Calculated properties

Formula  Space group  Case  Method  Remark  Result
beta-Si3N4  P6_3/m  Fe interstitial defect, net spin 2 μB at charge -2 and 1 μB at charge -3  DFT-r2SCAN  the same atoms are lower as another defect; may be a broken-symmetry spin state; such energies were too low in their lab check  vertical photoionization energy for electron emission from charge state -3 1.14 eV; vertical emission energy for radiative capture of a hole by the defect in charge state -3 3.85 eV
monoclinic HfO2  -  substitutional Te on the O site, on the O site with 3 Hf neighbours at a mean 2.08 Å, net spin 0 μB at charge 0 and 1 μB at charge -1  DD-r2SCAN  such values missed their lab check  vertical photoionization energy for electron emission from charge state -1 1.73 eV
α-quartz SiO2  -  substitutional F on the O site, net spin 0 μB at charge +1 and 1 μB at charge 0  DD-r2SCAN  one charge is never the lowest (negative U); such values missed their lab check  vertical photoionization energy for electron emission from charge state 0 6.84 eV; vertical emission energy for radiative capture of a hole by the defect in charge state 0 3.74 eV
monoclinic ZrO2  P2_1/c  substitutional Al on the Zr site, net spin 1 μB at charge 0 and 0 μB at charge -1  HISS  the same atoms are lower as another defect; the host also self-traps holes; such values missed their lab check  vertical photoionisation energy for hole release from charge state 0 3.12 eV
InGaZnO4  P2/m  native Ga interstitial, with its cations ordered, net spin 1 μB at charge +2 and 0 μB at charge +1, in a metastable form at charge +2  HISS  one charge is never the lowest (negative U); the same atoms are lower as another defect; such values missed their lab check  vertical photoionization energy for electron emission from charge state +1 1.94 eV; vertical emission energy for radiative capture of a hole by the defect in charge state +1 2.10 eV
monoclinic Ga2O3  -  N interstitial defect, net spin 1 μB at charge 0 and 0 μB at charge -1, in a metastable form at charge 0  DFT-HSE06  such energies were too low in their lab check  vertical photoionization energy for electron emission from charge state -1 3.04 eV
4H-SiC  P63mc  interstitial Fe, net spin 1 μB at charge -1 and 0 μB at charge -2  DFT-r2SCAN  such energies were too low in their lab check  vertical photoionization energy for electron emission from charge state -2 0.61 eV; vertical emission energy for radiative capture of a hole by the defect in charge state -2 2.00 eV; vertical photoionisation energy for hole release from charge state -1 2.59 eV
diamond-cubic Ge  -  Ag at a substitutional site, net spin 1 μB at charge -2 and 0 μB at charge -3  DFT-HSE06  such energies were too low in their lab check  vertical photoionization energy for electron emission from charge state -3 0.11 eV; vertical emission energy for radiative capture of a hole by the defect in charge state -3 0.68 eV